1. aqueous [Co(H3SiO4)(OH)(H2O)4], octahedral, quartet, ligand bound by 1 O, protonated at O ×3; ligand, in any protonation state: silicate: ωB97M-V/SMD//B3LYP-D4 with no outer waters Co-O(ligand) bond order (Wiberg) 0.23, Wiberg index W_Co–OH 0.27, Co–O(water) Wiberg bond order 0.13